When Li2TcCl6 (space group C2/m) is calculated with r²SCAN, the Bader charge of Cl is -0.59 e.

We ran r²SCAN on Li2ZrCl6 (space group P-31m) and found that its Bader charge of Cl is -0.72 e.

We ran r²SCAN on normal spinel lithium tetrachlorozincate and found that its Bader charge of Cl is -0.76 e.